Calculated properties

compound & system & functional & remark & result \\
\hline
thermal ALD of Cu on Cu(111) with an [Cu(Me-amd)]2 half-cycle then a HCHO half-cycle & doses: 10 Pa for 2 s then 100 Pa for 10 s, with 5 s purges, Me-amd: N,N'-dimethylacetamidinate & a mean-field microkinetic model on rev-vdW-DF2 (worse than guessing on published processes) & this model missed its lab check; the precursor already loosens a ligand as it lands; the model has no sink for the precursor's carbon, so any that stays limits growth; unlimited, CVD-like growth from an endless supply of gas, with solid C favoured & net Cu loading per cycle at T = 400 °C 240000 atoms/nm² \\
NiCp(NO) adsorbed on Si-terminated NiSi2(111) precovered with 15.6 Ni per nm² & 1.15 nm² cell & r2SCAN+rVV10//rev-vdW-DF2 & the same calculation in rev-vdW-DF2 missed its lab check on clean surfaces & adsorption energy, with more negative values meaning stronger binding -3.02 eV \\
GaN & S–Ca complex (S$_\text{N}$–Ca$_\text{Ga}$), in its lowest form at each charge & HSE06 & not checked against measurements & lowest principal elastic dipole moment at charge 0 (positive sign: defect expands the lattice) 20.5 eV; median of the three elastic dipole tensor eigenvalues for the defect with charge 0 (positive when the crystal tends to expand) 31.4 eV; elastic dipole tensor, max. principal value (q = 0, > 0 for expansion) 31.4 eV \\
amorphous Ga-Zn oxide (Ga:Zn = 1:2) & Zn atom (bonded to 4 O; 3.58 Å from the defect) at interstitial H (charge -1; as H on metal; nearest metals Zn at 1.6 Å, Ga at 2.9 Å, Zn at 3.0 Å, Zn at 3.2 Å and Ga at 3.4 Å) & HSE06 on r2SCAN geometries & such values missed their lab check; a learned potential made the glass; usually not the lowest form at this charge & ⁶⁷Zn NMR quadrupolar coupling parameter C_Q -22.8 MHz \\
first intermediate in the aqueous cleavage of the Si-P bond of SiF3-PH2 (a cluster model of phosphorus-doped silicon) by OH⁻ & 3 further explicit waters, etchant at 1 mol/L, associative path; at this point: adduct & ωB97M-V/SMD//B3LYP-D4 & - & Wiberg bond index of the Si–P bond to the leaving group 0.86; net atomic charge of the silicon centre from intrinsic atomic orbitals 1.74 e; IAO charge on the leaving P -0.25 e; WBI(Si–O, new bond) 0.70 \\
SiO$_{2}$(101) (α-cristobalite, 4.9 single silanols/nm²) & band of the bend of CH bonded to two C and Ir (the 2nd highest in wavenumber of 8 such; 2 modes per cell) at the reacting site after the step O-H* + Ir(EtCp)(cod) → O-Ir(cod)* + EtCpH (cod = 1,5-cyclooctadiene), 1.6 nm² cell & rev-vdW-DF2 & such values missed their lab check in r2SCAN+rVV10; the product may have lower forms & harmonic vibrational frequency (intensity-weighted average) 1341 cm^-1 \\
pristine (001) facet of m-HfO$_{2}$ & surface O atom (bonded to 2 Hf, and to C of the adsorbate; level with the adsorbate-free surface's top heavy atom) beside intact adsorbed hexafluorobutadiene, coverage 0.95 per nm² & r2SCAN ΔSCF on r2SCAN+rVV10 geometries & its lab check passed, but had no case like this; the surface is metastable, as it has a lower form; at best metastable, as a reacted form is lower; a bond of the surface opens & O 1s binding energy (referenced to the vacuum level of the adsorbate-free surface, calibrated to one measured line) 538.27 eV; XPS chemical shift of O 1s from the substrate component 2.22 eV; initial-state term of ΔE$_{B}$(O 1s) relative to the substrate line 1.22 eV; O 1s XPS shift due to final-state effects, measured from the substrate's own peak 1.00 eV \\
InGaZnO$_{4}$ (amorphous, low density, 5.24 g/cm³) & O atom (bonded to 1 In, 2 Ga and 1 Zn; 3.69 Å from the defect) at an O vacancy with one H 2.4 Å away (charge -1; as H on metal; the missing O was bonded to 1 Ga and 2 Zn; the metals nearest to the vacant site are Zn at 1.5 Å, Ga at 1.6 Å, Zn at 1.6 Å, Zn at 3.5 Å and Ga at 3.6 Å) & r²SCAN & not checked against measurements; a learned potential made the glass; metals trap two of the electrons, and in HSE06 such forms are almost never as stable as charge +1; without the cell's charged background, about 0.2 eV higher per unit of positive charge; with the core hole its sign may differ & initial-state O 1s binding energy relative to the average for oxygen in the defect-free film -0.21 eV; defect-induced initial-state shift in the O 1s binding energy of the same atom -0.06 eV \\